First-principles data

DyCd(110) [Pm3̄m], 5.3 Å thin film by PBEsol+SOC → average DOS within approximately ±0.2 eV of the Fermi level 4.417 states/eV per atom, maximum site-projected spin moment 4.383 μB, largest orbital moment magnitude on any atom 2.939 μB
MgCdZn₂Te₄(112̄0) [R3m], 6.6 Å thin film by DFT-HSE06 → IP 5.85 eV
MnRh6Cd5 [Cmmm] by DFT-PBEsol → magnetic moment 0.27 μB/atom
Au5Cu6Zn [Immm] by vdW-DF2 → computed band-gap energy 0.00 eV
PdTl2Br2Cl4 [I4/mmm] by SG4 (remark: doubtful: it includes the strain energy of another functional's geometry) → ΔEf -0.65 eV per atom
MgLu₂TiO₆ [P2₁/c] by DFT-HSE06 → computed Eg (direct) 5.241 eV
W3Mo5 [Pmm2] by vdW-DF → average DOS within approximately ±0.4 eV of the Fermi level 0.622 states/eV per atom
VRu₂Zn [P4/mmm], neutral vanadium-on-Ru antisite, 32-atom supercell by DFT-r2SCAN → average DOS within approximately ±0.4 eV of the Fermi level 0.618 states/eV per atom, spin polarization near the Fermi level 7.50 %, total spin moment per cell 2.851 μB, maximum site-projected spin moment 1.961 μB